First-principles data

At the r2SCAN+U level, orthorhombic Sr₂MnGaO₅ (#46) (T = 300 K) shows a cubic-to-harmonic force ratio in percent at classical thermal displacements of 17, a Γ_4ph as a percentage of Γ_total for heat-carrying phonons of 13 and a percentage of κ_lat carried by phonon coherences of 14.